DFT results

When Ge3Si3N8 (#5) is calculated with HSE06@PBE, the calculated band gap is 4.49 eV.
When InBP2 (P-4m2) is calculated with DFT-r2SCAN, the C33 is 210.7 GPa and the C44 is 73.24 GPa.
When SnLa2N2S2 (#187) is calculated with DFT-r2SCAN, the mass per unit volume is 5.647 g/cm³, the average nearest-neighbor distance is 2.509 Å, the length of lattice vector a is 3.707 Å, the lattice constant c is 12.08 Å and the ⟨d_NN⟩ (Sn site, 3-fold coordination) is 2.140 Å.
When GaNi2Sb (#31) ((001) in-plane biaxial strain of +3.6%) is calculated with DFT-PBEsol, the calculated band gap is 0.00 eV.
When elemental antimony (#166) is calculated with PBE+D3(BJ) (remark: doubtful), the density of states within about 0.4 eV of the Fermi energy is 0.424 states/eV per atom and the ΔE relative to R-3m is 9.43 meV per atom.
When a freestanding sheet of zirconium(IV) telluride (biaxial strain ε_∥ = +1.5%) is calculated with DFT-PBEsol, the softest optical mode frequency at q = 0 (negative if unstable) is 96.53 cm-1.
When AlGa2InO6 (#146) (uniaxially strained by +2% along [0001]) is calculated with HSE06@PBE, the calculated lowest direct band-gap energy E_dir is 3.971 eV.
We ran PBEsol+D3(BJ) on ZnCu6Mg (#123) and found that its calculated band gap is 0.00 eV.
When YN (Fm-3m) (on the lattice of LuN) is calculated with rev-vdW-DF2 (remark: without LO-TO splitting), the ω_max(Γ) is 259 cm-1.
We ran DFT-PBE on LuLaRb2S4 (#12) and found that its formation energy from the elements is -1.85 eV atom⁻¹.
We ran DFT-PBE on 2H-copper scandium oxide and found that its low-frequency dielectric constant is 14.1.
We ran PET-MAD-S 1.6 (machine-learned potential) on sodalite-type C4A3 ((001) in-plane biaxial strain of -2%) and found that its E_strain is 4.929 meV per atom and its average in-plane stress (tensile positive) is -2.676 GPa.
We ran bond-order (force field) on ZnTe (F-43m) (+1% biaxial strain in the (001) plane) and found that its E_strain is 1.097 meV per atom and its average in-plane stress (tensile positive) is 0.627 GPa.
When InB3P4 (#215) is calculated with DFT-PBEsol, the softest optical mode frequency at q = 0 (negative if unstable) is 127.4 cm-1.
When Al2GaAs3 (#156) is calculated with GFN1-xTB (tight binding), the softest optical mode frequency at q = 0 (negative if unstable) is 42.93 cm-1.
When Ga2InNAs2 (#156) is calculated with SevenNet-l3i5 (machine-learned potential), the softest optical mode frequency at q = 0 (negative if unstable) is 32.05 cm-1.
We ran DFT-PBEsol on zirconium(IV) oxide (#141) (same cell size and shape as TiO2) and found that its average nearest-neighbor distance is 1.921 Å and its ⟨d_NN⟩ (Zr site, 6-fold coordination) is 1.957 Å.
When AuCu3-type Pd3La is calculated with DFT (LDA) (remark: doubtful), the density of states within about 0.2 eV of the Fermi energy is 0.234 states/eV per atom and the Fermi velocity averaged over the Fermi surface is 7.550 10⁵ m/s.
When Zn3Ni4Mn6 (#217) is calculated with DFT-PBE, the mean atomic volume is 13.3 Å³ per atom.
We ran DFT-PBEsol on Zn3CdMg2O6 (#146) (uniaxially strained by +2.4% along [0001]) (remark: without LO-TO splitting) and found that its ω_max(Γ) is 567 cm-1.
When PbPd2Y2 (#127) (uniaxially strained by +0.5% along [001]) is calculated with DFT-r2SCAN (remark: doubtful), the density of states within about 0.2 eV of the Fermi energy is 0.497 states/eV per atom.
We ran DFT-r2SCAN on a freestanding sheet of W2SSe3 (remark: doubtful) and found that its valence band maximum below the vacuum level is 5.60 eV.
When GaIn2ScN4 (#8) (at 2.5 GPa) is calculated with DFT-HSE06, the calculated lowest direct band-gap energy E_dir is 2.177 eV.
Experiment gives unstrained TiO2 (anatase, I41/amd) a band gap of 3.2 eV (bulk). When titanium(IV) oxide (#154) ((0001) in-plane biaxial strain of +1.6%) is calculated with DFT-r2SCAN, the calculated band gap is 3.85 eV.
We ran DFT-PBE on V3O2F4 (Pmn21) (on the lattice of Mn3O2F4) and found that its average nearest-neighbor distance is 1.982 Å and its ⟨d_NN⟩ (V site, 6-fold coordination) is 2.059 Å.
When SnSi7 (P21/m) is calculated with DFT (LDA), the mean atomic volume is 21.2 Å³ per atom.
We ran DFT-PBEsol on K3Li3PAs (R3m) (+1.6% biaxial strain in the (0001) plane) and found that its E_strain is 1.162 meV per atom and its average in-plane stress (tensile positive) is 0.497 GPa.
When a freestanding sheet of tungsten(IV) sulfide (uniaxial strain ε_yy = +0.5%, y in-plane and ⊥ shortest lattice vector) is calculated with Stillinger-Weber (force field) (remark: without LO-TO splitting), the ω_max(Γ) is 486 cm-1.
When InZn2Hg (#216) is calculated with PET-OMat-S (machine-learned potential), the formation energy from the elements is 0.14 eV atom⁻¹.
When Pb2Ti3S2 (#166) is calculated with DFT-PBEsol, the density of states within about 0.2 eV of the Fermi energy is 0.794 states/eV per atom.
When NbV3O8 (Cmmm) (+1.12% shear strain between [001] and [010]) is calculated with DFT-PBEsol, the magnetization M is 0.33 μB per atom.
When Ba2TaIrO6 (P4/mmm) is calculated with DFT-PBEsol, the mean atomic volume is 13.3 Å³ per atom.